Computed values

## As2CaSi (space group I-42d)
HSE06 results
effective mass of electrons: 0.44 mₑ

## BaO3 (space group Aea2)
HSE06 results
effective mass of electrons: 0.94 mₑ

## Lu3ScS8 (space group P1)
rev-vdW-DF2 results
effective mass of electrons: 0.44 mₑ

## HgS6Zn5 (space group C222)
PBEsol results
effective mass of electrons: 0.15 mₑ

## Ca4I5P (space group C2/m)
r2SCAN results
remark: doubtful
effective mass of electrons: 0.65 mₑ

## GeN4PbSi (space group Imma)
r2SCAN results
effective mass of electrons: 0.28 mₑ

## Ag2AlF5 (space group Immm)
r²SCAN+D3(BJ)-ATM results
effective mass of electrons: 0.57 mₑ

## Be4O3Se (space group P-43m)
WC results
effective mass of electrons: 0.43 mₑ

## CdLiSb (space group P63mc)
r2SCAN results
effective mass of electrons: 0.05 mₑ

## AlAuLiY (space group F-43m)
LDA results
effective mass of electrons: 0.59 mₑ

## In3GaP3Sb (space group Pmm2)
r²SCAN+SOC results
remark: doubtful: the gap is so narrow that the bands may be inverted
effective mass of electrons: 0.05 mₑ

## O4ScTa (space group P21/c)
r2SCAN results
effective mass of electrons: 0.69 mₑ

## GeO6Zr2 (space group Cm)
r2SCAN results
effective mass of electrons: 0.74 mₑ

## LiNaSe (space group F-43m)
TASK results
effective mass of electrons: 0.33 mₑ

## ordered Mg0.2Zn0.8Se0.8Te0.2 (space group Cm)
r²SCAN+D3(BJ)-ATM results
effective mass of electrons: 0.14 mₑ

## CaSnTe2 (space group P4/mmm)
WC results
remark: doubtful: the gap is so narrow that the bands may be inverted
effective mass of electrons: 0.09 mₑ

## Ag5Ba2BiS3Se3 (space group Cm)
r2SCAN results
effective mass of electrons: 0.55 mₑ

## Mg2CdZnTe4 (space group P-4m2)
LDA+U results
effective mass of electrons: 0.12 mₑ

## ordered AlAs0.2Sb0.8 (space group Imm2)
r2SCAN results
effective mass of electrons: 0.38 mₑ

## ordered SiS0.5Se1.5 (space group C2)
r²SCAN+D3(BJ)-ATM results
effective mass of electrons: 0.48 mₑ

## SrAl2Se4 (space group P4/nbm)
r2SCAN results
effective mass of electrons: 0.42 mₑ

## Ca2OTe (space group I-42d)
HSE06 results
effective mass of electrons: 0.26 mₑ

## KRhSe2 (space group R-3m)
LDA results
effective mass of electrons: 0.27 mₑ

## Rb3SbTe3 (space group R3m)
PBEsol results
effective mass of electrons: 0.49 mₑ

## ordered Ga1.5Al0.5NP (space group Cm)
r2SCAN results
effective mass of electrons: 0.17 mₑ

## CuFrO2 (space group Cmcm)
PBEsol results
remark: doubtful
effective mass of electrons: 1.54 mₑ

## AsBiOSr4 (space group I4mm)
PBEsol results
effective mass of electrons: 0.22 mₑ

## CdSnPAs (space group I212121)
r2SCAN results
effective mass of electrons: 0.03 mₑ

## F6LiNaZr (space group P312)
vdW-DF3-opt2 results
remark: doubtful
effective mass of electrons: 5.92 mₑ

## ordered KNaSe0.5Te0.5 (space group P4mm)
r2SCAN results
effective mass of electrons: 0.26 mₑ

## Sr2MnZnO2Te2 (space group Cm)
r²SCAN+rVV10 results
effective mass of electrons: 1.23 mₑ

## RbNa2P (space group Fm-3m)
r2SCAN results
effective mass of electrons: 0.16 mₑ